Within HSE, Cs2TlMg2F7 [I4/mmm] is found to have a theoretical least direct gap of 6.05 eV, a theoretical band gap with spin-orbit coupling of 5.75 eV and a theoretical least direct gap with spin-orbit coupling of 5.75 eV.

Within r²SCAN, La2GaSn [Amm2] is found to have a states at the Fermi level of 0.45 per eV per atom.